Li7Sc2Zn3 (#123); GGA-PBE; volume: 18.7 Å³/atom